{"compound": "LaLuCu2O2Se2", "space_group": "P4mm", "system": "-1.6% axial strain in the [100] direction", "method": "r2SCAN+D4", "εs": 19.2}
{"compound": "Mg2CdTeSe2", "space_group": "P21", "method": "PBEsol", "heat of formation [eV/atom]": -0.88}
{"compound": "beta-SeO2", "space_group": "Pmc21", "system": "+1.6% biaxial strain in the (001) plane", "method": "PET-OMat-S+D3(BJ) (machine-learned potential)", "min. optical phonon freq. at Γ (imag. as negative) [cm^-1]": 14.08}
{"compound": "Al3As2Sb", "space_group": "P3m1", "system": "(0001) in-plane biaxial strain of -1%", "method": "r²SCAN", "strain energy [meV atom⁻¹]": 2.399, "mean in-plane stress σ∥ (positive = tensile) [GPa]": -1.553}
{"compound": "Ca2La2Ru", "space_group": "P4/mmm", "method": "HSE06", "remark": "doubtful: it includes the strain energy of another functional's geometry", "heat of formation [eV/atom]": -0.16}
{"compound": "SnGe4C", "space_group": "I-4m2", "system": "under an applied pressure of 3 GPa", "method": "HISS", "theoretical band-gap energy [eV]": 0.00}
{"compound": "NbWSi", "space_group": "Fmmm", "method": "LDA", "density of states within about 0.2 eV of the Fermi energy [states/eV per atom]": 0.803}
{"compound": "CdS", "space_group": "R3m", "method": "PET-OMat-S (machine-learned potential)", "heat of formation [eV/atom]": -0.65, "lab value": "CdS (greenockite, P63mc): formation enthalpy -161.9 kJ/mol (298.15 K)"}
{"compound": "AuIn3Sb2Te2", "space_group": "P-4m2", "system": "cell parameters taken from AgIn3Sb2Te2", "method": "r²SCAN", "mean nearest-neighbor separation [Å]": 2.806, "mean bond length between the Au site and its 4 nearest neighbours [Å]": 2.754}
{"compound": "NbAu3", "space_group": "P4/nmm", "method": "PBEsol", "min. optical phonon freq. at Γ (imag. as negative) [cm^-1]": 15.19}
{"compound": "Cs2CaCdBi2", "space_group": "P-4m2", "method": "r2SCAN50", "theoretical band-gap energy [eV]": 2.57}
{"compound": "InSiP", "space_group": "R3m", "method": "PBEsol", "heat of formation [eV/atom]": -0.08}